First-principles data

## Cd6GeTe8 (space group F-43m), interstitial Cu
r2SCAN+rVV10 results
single-atom copper binding energy in the host: 0.33 eV
relaxation volume Ω_rel of an interstitial copper atom: 19.4 Å³
net cell magnetic moment change ΔM for one added Cu atom: 0.00 μ_B